First-principles data

ferroelectric orthorhombic HfO2, Mg–Y complex (Mg_Hf–Y_Hf), lowest-energy configuration for each charge state by HSE06 hybrid DFT (remark: not checked against measurements) => formation energy relative to the unstrained crystal at -1.5% hydrostatic volume strain, charge -1, Fermi energy at the valence band edge 153 meV, formation energy relative to the unstrained crystal at +1.5% hydrostatic volume strain, charge -1, Fermi energy at the valence band edge -156 meV, formation enthalpy change of the defect in charge state -1 with -2% equibiaxial strain in the (001) plane, Fermi energy at the valence-band edge 46 meV, formation enthalpy change of the defect in charge state -1 with +2% equibiaxial strain in the (001) plane, Fermi energy at the valence-band edge -122 meV, change in defect formation energy at -1% strain under uniaxial stress along [100], charge state -1, Fermi level at the VBM -68 meV, change in defect formation energy at +1% strain under uniaxial stress along [100], charge state -1, Fermi level at the VBM 64 meV
Fe6 adsorbed on single-layer 1T-PtSe2, lowest in energy among the heaped or upright isomers by r²SCAN+rVV10 => d_min(Fe-Fe) in the cluster 2.32 Å, shortest adsorbate–Se(surface) distance 2.43 Å, cluster charge by Bader (QTAIM) partitioning 1.51 e, cluster net spin magnetic moment from Hirshfeld analysis 18.6 μ_B, cluster adhesion energy referenced to the unrelaxed gas-phase cluster in its supported shape (positive means bound) 4.32 eV
zircon-type HfSiO4, P–P complex (P_Si–P_Si), charge -1, spin 1/2, about C1 symmetry, nucleus: O with 1 P at 1.58 Å and 2 Hf at 2.17 to 2.35 Å, 3.15 Å from the atom with the most spin by r²SCAN on HSE06 geometries (remark: this charge is never the stable one; in a test radical the isotropic part was over 25% off the all-electron value) => ¹⁷O A_iso -19.8 MHz, uniaxial hyperfine constant b of the oxygen-17 nucleus (A∥ = a + 2b) -2.96 MHz
LaF3(0001), ligand transfer F* + BF2Cl → Cl* + BF3, which hands Cl to a top La atom (originally bonded to 9 F), 1.33 nm² cell by transition-state theory on rev-vdW-DF2//r²SCAN+rVV10 (remark: r2SCAN+rVV10 missed its lab check on barriers; a higher saddle may lie on the way; a lower path may exist; the products lie above the transition state) => base-10 logarithm of the forward rate constant in s⁻¹ at 150 °C, with the adsorbed state as the initial state 9.8, base-10 logarithm of the forward rate constant in s⁻¹ at 250 °C, with the adsorbed state as the initial state 10.5, base-10 logarithm of the forward rate constant in s⁻¹ at 350 °C, with the adsorbed state as the initial state 11.0
gas-phase reaction In(C5Me5) → In + C5Me5 by a collision-limit estimate on CCSD(T)//PBE0-D3(BJ) (remark: not checked against measurements; spin-orbit coupling is treated only roughly) => log10 of an upper bound on the high-pressure rate constant in s⁻¹ at 200 °C -14.4, log10 of an upper bound on the high-pressure rate constant in s⁻¹ at 300 °C -9.0, log10 of an upper bound on the high-pressure rate constant in s⁻¹ at 400 °C -5.2
rhenium in place of an niobium atom in amorphous Ni60Nb40, site-averaged by PBEsol on r²SCAN geometries (remark: not checked against measurements; a learned potential made the glass; only 2 sites gave a value) => substitutional energy with respect to bulk rhenium and bulk niobium 0.43 eV
a bilayer of GaSe-type GaInS2 (S-In-Ga-S from the bottom) on PtSe2 in AbC AbbA stacking, sites lettered from the bottom, anions in capitals, strained to a common lattice by r²SCAN+rVV10 (remark: not checked against measurements) => distance from the top atomic plane of the lower layer to the bottom atomic plane of the upper layer 3.062 Å, electrostatic potential offset between vacuum plateaus (top minus bottom) 505.9 mV, interlayer shear frequency ω_S in the rigid-layer model 14.6 cm^-1, layer-breathing mode (LBM) frequency for rigid layers 24.0 cm^-1, net electron gain of the top layer from the bottom layer -2.49 ×10¹² cm⁻²
Mo atom inserted into amorphous Na2Si2O5, average of the lowest-energy sites of the cells by PBEsol on r²SCAN geometries (remark: not checked against measurements; a learned potential made the glass) => (2+/3+) level relative to the valence band maximum 1.59 eV, (+/2+) level relative to the valence band maximum 2.17 eV
Zr_Si near the interface of amorphous SiO2 capped with orthorhombic Hf0.5Zr0.5O2(100), distance to interface 1 = 2.0 Å, in a-SiO2, O coordination number 4 by TASK (remark: one site in one model; shallow levels aren't counted) => stable charge across the gap of orthorhombic Hf0.5Zr0.5O2 0.00 e
the aqueous cleavage of the Sc-O bond of ScCl2(H2O)-OSc(OH)2(H2O) (a cluster model of Sc2O3) by water, 3 further explicit waters, in pure water, hydrolysis by ωB97M-V/SMD//B3LYP-D4 (remark: this method missed its lab check; includes the metal's uptake of water; the metal may hold too few waters; forms with a further bridge, which can be much lower, were left out) => Gibbs free energy of the reactant complex relative to the separated reactants at 25 °C -115.1 kJ mol⁻¹, activation free energy ΔG‡ for breaking the Sc-O bond at 25 °C (referenced to infinitely separated reactants) -54.7 kJ mol⁻¹, Gibbs free energy of the product complex relative to the separated reactants at 25 °C -73.9 kJ mol⁻¹
underdense amorphous InGaZnO4 of density 4.75 g/cm³, H atom (neighbours Zn at 1.77 Å (which has 3 O), In at 1.88 Å (4 O); nearest O at 2.80 and 2.83 Å) at an O vacancy with one H 3.1 Å away (charge 0; as H on metal; the missing O was bonded to 1 In, 1 Ga and 1 Zn; the metals nearest to the vacant site are In at 1.7 Å, Zn at 2.2 Å, Zn at 3.2 Å, In at 3.4 Å and Ga at 3.4 Å) by HSE06 on r²SCAN geometries (remark: not checked against measurements; a learned potential made the glass; this form is never the stable one in HSE06) => A_iso(¹H) 20.6 MHz, ¹H hyperfine coupling tensor principal component (smallest in magnitude) 18.8 MHz, A_mid(¹H) (hyperfine principal value of intermediate magnitude) 19.3 MHz, ¹H hyperfine interaction along the principal axis of strongest coupling 23.6 MHz
ZnO:Ce (P63mc, [Ce] = 1.2×10²¹ cm⁻³, 2.78% of Zn sites), periodic array of neutral dopants, undoped r2SCAN lattice, site symmetry m, no SOC by r2SCAN meta-GGA (remark: not checked against measurements; another form is close in energy, and other methods may prefer it) => ε_F − ε_c for rigid undoped-host bands at matched electron concentration 1.216 eV, rigid-band density of states at the Fermi level of the undoped host at the same electron concentration 2e+21 per eV per cm³
bare Co(0001), reaction Ti(NMe2)4 → Ti(NMe2)3* + NMe2* (dissociative adsorption), 0.84 nm² cell by r²SCAN+rVV10 (remark: crowded by its periodic images) => transition-state interatomic distance of the Ti–N bond broken in the reaction 3.06 Å, lower bound on the imaginary frequency of the transition state 71 cm^-1
β-Si3N4, Re incorporated on the Si sublattice (Re_Si), +2 charge state, S = 1/2, symmetry close to Cs by DD-PBE0 on HSE06 geometries => net spin magnetization summed over all N sites 0.27 electrons, net spin magnetization summed over all Re sites 0.66 electrons, net spin magnetization summed over all Si sites 0.07 electrons
Fe3/Cu(111), unreacted with the surface by RPBE (remark: the same calculation in r2SCAN+rVV10 missed its lab check) => E(heaped or upright) − E(flat-lying) 1.09 eV
monoclinic ZrO2 (#14), Ge–Si complex (Ge_Zr–Si_Zr), charge -2, C1 symmetry, atom: the defect's Si, with 4 O as neighbours by r2SCAN meta-GGA (remark: the structure may be metastable in r2SCAN) => highest single-atom vibrational wavenumber with all other atoms frozen 684 cm^-1, Einstein-oscillator wavenumber ν̃_E for one atom vibrating along its second-stiffest axis in an otherwise rigid lattice 636 cm^-1, Einstein-oscillator wavenumber ν̃_E for one atom vibrating along its axis of smallest force constant in an otherwise rigid lattice 544 cm^-1
SiH3Cl* → SiH3* + Cl* on Co/Si-terminated CoSi(100) with 4.3 preadsorbed PF3 per nm², 1.17 nm² surface supercell by harmonic transition-state theory on RPBE//rev-vdW-DF2 (remark: it may split as it lands) => log10 of the forward rate constant in s⁻¹ at 200 °C 0.0, log10 of the forward rate constant in s⁻¹ at 300 °C 2.1, log10 of the forward rate constant in s⁻¹ at 400 °C 3.5
Ti substituting for Si near the interface between Si4O5N2 and Si(001), interface 2, depth 1.5 Å into a-Si4O5N2, CN(N) = 1, CN(O) = 3 by HSE06 hybrid DFT (remark: one site in one model) => net spin moment, q = -1 1 μ_B, Ti–O bond length, the shortest bond of the Ti atom, in charge state -1 1.859 Å, IAO charge of the Ti atom, charge state -1 1.33 e, peak single-atom spin from Hirshfeld population analysis, on Ti, in the -1 charge state 0.85 μ_B
Ge(100)-(2×1), with one OH and one H on each dimer, and every OH on the same side of the row, reaction O-H* + SiH(NMe2)3 → O-SiH(NMe2)2* + HNMe2 (first ligand exchange), 1.28 nm² cell by HSE06-D3(BJ)//r²SCAN+rVV10 (remark: not checked against measurements) => adsorption energy before reaction, E(adsorbed) − E(separated) -0.87 eV, reaction energy from separated reactants to separated products -1.03 eV, reaction energy at the most stable site found, from separated reactants to separated products -1.26 eV, reaction energy to the adsorbed product state, referenced to the separated reactants, before desorption -1.20 eV, energy needed to release the adsorbed product into the gas phase 0.18 eV
AbC CaB-stacked SnSSe on SnSe2, with SnSSe ordered S-Sn-Se from the bottom, sites labeled bottom to top, uppercase for anions and lowercase for cations, strained to the same lattice parameter by rev-vdW-DF2 (remark: not checked against measurements) => electrostatic potential offset between vacuum plateaus (top minus bottom) 322.3 mV
amorphous GaZnO_x (Ga/Zn = 2/1), Ga atom (bonded to 4 O at 1.82 to 1.90 Å), defect-free quenched configuration #3 by r²SCAN with semicore states (remark: such values missed their lab check; a learned potential made the glass) => ⁷¹Ga quadrupole coupling constant (C_Q) -18.5 MHz
amorphous GaZnO_x (Ga/Zn = 5/1), Zn atom (bonded to 5 O at 1.91 to 2.39 Å), defect-free quenched configuration #7 by r²SCAN with semicore states (remark: such values missed their lab check; a learned potential made the glass; the sign means little, as η is near 1) => ⁶⁷Zn quadrupolar coupling constant C_Q -25.6 MHz
glassy In2O3, reaction In-O + H2 → In-H + H-O of one molecule with one In-O bond, one In–O bond (2.11 Å, chosen for a low saddle-point energy), In under attack 5-fold coordinated by O, leaving O 4-fold by In at 105°, 109° and 121° to the bond by r²SCAN+rVV10 (remark: a learned potential made the glass; other bonds change too; reducing the cations instead may be far more favourable; the molecule falls apart with no barrier; the attacked bond doesn't fully break) => ΔE_ZPE for the reaction (starting from the free gas and the empty glass) 0.24 eV
Ti substituting for Si at the coincidence interface of C54 TiSi2(001) with N-terminated TiN(111), one antisite atom per 1.38 nm², matched at 7:19 surface cells, rotated by 4.2°, TiN strained by -3.1% and -3.6%, with a the shortest axis and c the longest by r2SCAN meta-GGA (remark: not checked against measurements; an idealized interface, with no sites tried inside the TiN; the fracture surfaces are metastable; the host has moments that may be an artifact; the conductor would break within itself first) => free-surface segregation energy from a substitutional site in bulk TiSi2 (negative if bound) (antisite atom on the TiN fracture surface) -5.26 eV